We ran r2SCAN on La3HfP5 in P6_3/mcm (remark: metallic, and in good metals electrons carry most of the heat) and found that its ratio of bulk modulus to shear modulus is 1.73, its compressional wave velocity is 4.78 km s⁻¹, its sound velocity vT (shear mode) is 2.73 km s⁻¹, its mean sound velocity vm is 3.03 km s⁻¹, its Debye temperature is 320 K and its minimum lattice thermal conductivity is 0.72 W m-1 K-1.
We ran r2SCAN+rVV10 shifted to the HSE06 gap on C12H32CuLi2O18 in P1 and found that its n (λ = 589 nm, E at 34° to c) is 1.53, its RI at 589 nm (vibration direction 38° from a) is 1.55 and its index of refraction at 589 nm for light polarized almost perpendicular to the ac-plane is 1.58.